First-principles data

ScCrIrO6 (space group P-31c, #163), transition: Curie / r²SCAN / ΔE (magnetically ordered → spin-disordered): 115 meV per spin / fraction of the local moment magnitude retained in the spin-disordered state: 102 % / change in pressure from ordered to disordered local moments: 0.3 GPa
ThFe2Si2 (space group I4/mmm, #139), transition: Néel / r²SCAN / ΔE (magnetically ordered → spin-disordered): 121 meV per spin / fraction of the local moment magnitude retained in the spin-disordered state: 93 % / change in pressure from ordered to disordered local moments: -0.7 GPa
Fe3Co (space group P4/mmm, #123), transition: Curie / GGA-PBE / ΔE (magnetically ordered → spin-disordered): 256 meV per spin / fraction of the local moment magnitude retained in the spin-disordered state: 81 % / change in pressure from ordered to disordered local moments: -4.2 GPa